{"compound": "ferroelectric orthorhombic HfO2", "system": "Ti_Hf defect, net spin 0 μB at charge 0 and 1 μB at charge -1", "method": "r2SCAN + one-dimensional multiphonon theory with HSE06 coupling", "remark": "depends on where the coupling is taken; such values missed their lab check badly, and real capture can be far faster", "direct multiphonon capture cross-section at 300 K (electron capture at charge 0) [cm²]": 8.2e-16}
{"compound": "wurtzite GaN", "system": "H_i–Li_Ga, net spin 1 μB at charge 0 and 0 μB at charge -1", "method": "HSE06 + one-dimensional multiphonon theory", "remark": "from an extrapolated curve; near or past the s-wave limit, so it only shows fast capture; such values missed their lab check badly, and real capture can be far faster", "direct multiphonon capture cross-section at 300 K (hole capture at charge -1) [cm²]": 1.2e-12, "direct multiphonon capture cross-section at 150 K (hole capture at charge -1) [cm²]": 2.4e-12, "direct multiphonon capture cross-section at 450 K (hole capture at charge -1) [cm²]": 7.4e-13, "direct multiphonon capture coefficient at 300 K (hole capture at charge -1) [cm³/s]": 1.2e-05, "activation energy of the capture cross-section near 300 K (hole capture at charge -1) [eV]": -0.03}
{"compound": "β-Si3N4", "system": "Si_N defect, on the N site with 3 Si neighbours at a mean 1.73 Å, net spin 1 μB at charge +2 and 0 μB at charge +1", "method": "HSE06 + one-dimensional multiphonon theory", "remark": "such values missed their lab check badly, and real capture can be far faster", "direct multiphonon capture cross-section at 300 K (hole capture at charge +1) [cm²]": 7e-23, "direct multiphonon capture cross-section at 150 K (hole capture at charge +1) [cm²]": 3.9e-24, "direct multiphonon capture cross-section at 450 K (hole capture at charge +1) [cm²]": 3.2e-22, "direct multiphonon capture coefficient at 300 K (hole capture at charge +1) [cm³/s]": 8.1e-16, "activation energy of the capture cross-section near 300 K (hole capture at charge +1) [eV]": 0.10}